Computed values

According to DFT-HSE06, an O vacancy (charge +1; the missing O was bonded to 3 Ga; nearest metals Ga at 1.7 Å, Ga at 1.7 Å, Ga at 2.5 Å, Ga at 3.1 Å and Ga at 3.1 Å) in glassy Ga2O3 (remark: not checked against measurements; a learned potential made the glass) has a ΔE vs. the mean of the q+1 and q−1 charge states (state q never stable if ΔE > 0) of 0.52 eV. According to DFT-HSE06, an O vacancy (charge +1; the missing O was bonded to 2 In, 1 Ga and 1 Zn; nearest metals In at 2.1 Å, In at 2.2 Å, Ga at 2.4 Å, Zn at 2.5 Å and In at 3.2 Å) in glassy InGaZnO4 (remark: not checked against measurements; a learned potential made the glass) has a ΔE vs. the mean of the q+1 and q−1 charge states (state q never stable if ΔE > 0) of 0.47 eV. According to DFT-HSE06, an O vacancy (charge +1; the missing O was bonded to 1 Ga and 2 Zn; nearest metals Ga at 1.6 Å, Zn at 1.6 Å, Zn at 2.5 Å, Ga at 3.3 Å and Ga at 3.3 Å) in amorphous Ga-Zn mixed oxide with a molar Ga-to-Zn ratio of 1:1 (remark: not checked against measurements; a learned potential made the glass) has a ΔE vs. the mean of the q+1 and q−1 charge states (state q never stable if ΔE > 0) of 0.92 eV. At the DFT-HSE06 level, an O vacancy holding one H (charge 0; as H on metal; the missing O was bonded to 2 Ga and 2 Zn; nearest metals Zn at 1.8 Å, Ga at 1.9 Å, Zn at 2.2 Å, Ga at 2.3 Å and Ga at 3.2 Å) in amorphous Ga-Zn oxide (Ga:Zn = 5:1) (remark: not checked against measurements; a learned potential made the glass) shows a ΔE vs. the mean of the q+1 and q−1 charge states (state q never stable if ΔE > 0) of 1.39 eV. At the DFT-HSE06 level, an O vacancy holding one H (charge 0; as H on metal; the missing O was bonded to 2 Ga; nearest metals Ga at 1.6 Å, Ga at 1.9 Å, Ga at 2.6 Å, In at 3.2 Å and Ga at 3.5 Å) in amorphous In-Ga mixed oxide with a molar In-to-Ga ratio of 1:2 (remark: not checked against measurements; a learned potential made the glass; it may ionize in a larger cell) shows a ΔE vs. the mean of the q+1 and q−1 charge states (state q never stable if ΔE > 0) of 0.38 eV. According to DFT-HSE06, an O vacancy (charge +1; the missing O was bonded to 2 In and 1 Zn; nearest metals In at 2.0 Å, Zn at 2.1 Å, In at 2.3 Å, In at 3.1 Å and Zn at 3.8 Å) in amorphous In-Zn oxide (In:Zn = 1:1) (remark: not checked against measurements; a learned potential made the glass; it may ionize in a larger cell) has a ΔE vs. the mean of the q+1 and q−1 charge states (state q never stable if ΔE > 0) of 0.61 eV. According to DFT-HSE06, an O vacancy holding two H (charge +1; as two H on metals; the missing O was bonded to 2 In and 2 Zn; nearest metals Zn at 1.8 Å, Zn at 2.4 Å, In at 2.5 Å, In at 2.6 Å and Zn at 2.7 Å) in amorphous In-Zn mixed oxide with a molar In-to-Zn ratio of 1:3 (remark: not checked against measurements; a learned potential made the glass; the structure isn't a minimum in HSE06) has a ΔE vs. the mean of the q+1 and q−1 charge states (state q never stable if ΔE > 0) of 2.08 eV. At the DFT-HSE06 level, an O vacancy (charge +1; the missing O was bonded to 2 In, 1 Ga and 1 Zn; nearest metals Zn at 1.6 Å, In at 1.9 Å, In at 2.4 Å, Ga at 2.6 Å and Ga at 3.7 Å) in amorphous 2:3:1 indium-gallium-zinc oxide (remark: not checked against measurements; a learned potential made the glass; it may ionize in a larger cell) shows a ΔE vs. the mean of the q+1 and q−1 charge states (state q never stable if ΔE > 0) of 0.21 eV. At the DFT-HSE06 level, an O vacancy holding one H (charge 0; as H on metal; the missing O was bonded to 2 Ga and 2 Zn; nearest metals Ga at 1.9 Å, Zn at 2.1 Å, Ga at 2.1 Å, Zn at 3.2 Å and Ga at 3.2 Å) in amorphous Ga-Zn mixed oxide with a molar Ga-to-Zn ratio of 2:1 (remark: not checked against measurements; a learned potential made the glass) shows a ΔE vs. the mean of the q+1 and q−1 charge states (state q never stable if ΔE > 0) of 1.27 eV. According to DFT-HSE06, an O vacancy (charge +1; the missing O was bonded to 1 In and 2 Ga; nearest metals Ga at 1.7 Å, In at 2.1 Å, Ga at 2.1 Å, Ga at 3.2 Å and In at 3.2 Å) in amorphous In-Ga oxide (In:Ga = 3:1) (remark: not checked against measurements; a learned potential made the glass) has a ΔE vs. the mean of the q+1 and q−1 charge states (state q never stable if ΔE > 0) of 0.60 eV. At the DFT-HSE06 level, an O vacancy (charge +1; the missing O was bonded to 1 In, 1 Ga and 1 Zn; nearest metals Ga at 1.9 Å, Zn at 2.0 Å, In at 2.6 Å, In at 3.1 Å and Ga at 3.4 Å) in amorphous 1:2:1 indium-gallium-zinc oxide (remark: not checked against measurements; a learned potential made the glass) shows a ΔE vs. the mean of the q+1 and q−1 charge states (state q never stable if ΔE > 0) of 0.29 eV.